First-principles data

When the H-transfer step from adsorbed CH2OH to the Ru(10-11) surface, CH2OH* → CHOH* + H* is calculated with RPBE//rev-vdW-DF2, the activation barrier from the adsorbed reactant is 0.35 eV.

We ran rev-vdW-DF2 on the reaction cyclo[C(CCH)CHCHCHCHCH]* → cyclo[C(CCH)CCHCHCHCH]* + H* on Mo(110) precovered with 10.7 O per nm² (slab area 1.12 × 10⁻¹⁴ cm² per cell) (remark: this method missed its lab check on clean surfaces' barriers; the layer rearranges into a higher form than its reference, and a lower one may exist; the layer has a lower arrangement that the search missed) and found that its activation barrier from the adsorbed reactant is 1.37 eV.

When the H-transfer step from adsorbed CH3C(C)CH3 to the Rh(111) surface, CH3C(C)CH3* → CH3C(C)CH2* + H* is calculated with r²SCAN+rVV10//rev-vdW-DF2 (remark: the same calculation in rev-vdW-DF2 missed its lab check; the slab's lower magnetic state isn't used), the activation barrier from the adsorbed reactant is 0.69 eV.

When the reaction Mo((CH3)3CNH)((CH3)3CN)(NH3)* → Mo((CH3)3CNH2)((CH3)3CN)(NH2)* on Mo/N-terminated β-Mo2N(001) is calculated with rev-vdW-DF2 (remark: this method missed its lab check; the program warned about an electronic state; further bonds break past the saddle), the activation barrier from the adsorbed reactant is 1.21 eV.

We ran optB88-vdW//rev-vdW-DF2 on the reaction CCHCHCHCC* → CCHCHCHC* + C* on Ir(111) (remark: the same calculation in rev-vdW-DF2 missed its lab check) and found that its activation barrier from the adsorbed reactant is 1.00 eV.

When the reaction cyclo[C(CH2CH3)(Si)CHCHCHCH]* → (EtCp)* + Si* on Ni/Si-terminated NiSi(111) is calculated with optB88-vdW//rev-vdW-DF2 (remark: the same calculation in rev-vdW-DF2 missed its lab check), the activation barrier from the adsorbed reactant is 0.36 eV.

We ran optB88-vdW//rev-vdW-DF2 on the dissociation of adsorbed HI into adsorbed H and I on the Ru/Si-terminated (110) surface of CsCl-type RuSi (remark: the same calculation in rev-vdW-DF2 missed its lab check; the saddle is mainly another motion than the bond's breaking) and found that its activation barrier from the adsorbed reactant is 0.03 eV and its energy of the transition state relative to the gas-phase reactant is -0.52 eV.

When the reaction Ta(CH3NCH2)(N(CH3)2)* → Ta(N(CH3)2)* + CH3NCH2* on Si-terminated TaSi2(10-12) is calculated with rev-vdW-DF2 (remark: this method missed its lab check; the saddle has no imaginary mode on a rigid slab; the barrier may be too low, as DFT didn't follow the whole path), the activation barrier from the adsorbed reactant is 1.23 eV.

We ran RPBE//rev-vdW-DF2 on *CH3CH2CH2CH3 → *CH3CH2CH2CH2 + *H on RuAl(100) (Al-terminated) (remark: the reactant is unbound in this method, so this means little) and found that its activation barrier from the adsorbed reactant is 1.74 eV.

We ran r²SCAN+rVV10//rev-vdW-DF2 on *CH2NH → *CHNH + *H on NiSi2(111) (Si-terminated) (remark: the same calculation in rev-vdW-DF2 missed its lab check) and found that its activation barrier from the adsorbed reactant is 0.99 eV and its energy of the transition state relative to the gas-phase reactant is -0.57 eV.

We ran r²SCAN+rVV10//rev-vdW-DF2 on the reaction TiBr4* → TiBr3* + Br* on Si-terminated C54-TiSi2(111) precovered with 10.3 Cl per nm² (1.36 nm² cell) (remark: the same calculation in rev-vdW-DF2 missed its lab check on clean surfaces' barriers; the surface itself rearranges; the layer rearranges into a lower form than its reference; it may split as it lands; the layer has a lower arrangement that the search missed; the saddle has no imaginary mode on a rigid slab; counts from the reactant's rearranged layer; the top may be too high, as its layer is in a higher form than the reactant's; may include a further rebuilding of the surface) and found that its activation barrier from the adsorbed reactant is 1.03 eV.

When the reaction SiF2CH3* → SiFCH3* + F* on Si-terminated NbSi2(10-12) is calculated with r²SCAN+rVV10//rev-vdW-DF2 (remark: the same calculation in rev-vdW-DF2 missed its lab check), the activation barrier from the adsorbed reactant is 0.54 eV.

When the F-transfer step from adsorbed CF2C(O)CHC(CF3)O to the Cu(111) surface, CF2C(O)CHC(CF3)O* → CF2C(O)CHC(CF2)O* + F* is calculated with RPBE//rev-vdW-DF2, the activation barrier from the adsorbed reactant is 1.07 eV.

When the reaction Cu(acac)2* → Cu(acac)* + acac* on Al-terminated θ-CuAl2(001) precovered with 5.5 C2H5 per nm² (1.83 nm² cell, acac: acetylacetonate) is calculated with optB88-vdW//rev-vdW-DF2 (remark: the same calculation in rev-vdW-DF2 missed its lab check on clean surfaces' barriers; the surface itself rearranges; it may split as it lands; the layer rearranges into a higher form than its reference, and a lower one may exist; getting through the layer probably has a higher barrier; the top lies below the separated reactants or products), the activation barrier from the adsorbed reactant is -0.02 eV.

We ran optB88-vdW//rev-vdW-DF2 on the reaction Ti(NH3)CpCl3* → Ti(NH2)CpCl3* + H* on N/Ti-terminated TiN(100) (remark: the same calculation in rev-vdW-DF2 missed its lab check) and found that its activation barrier from the adsorbed reactant is 0.57 eV.

When *W(CH2) → *W + *CH2 on W(110) is calculated with RPBE//rev-vdW-DF2, the activation barrier from the adsorbed reactant is 0.22 eV.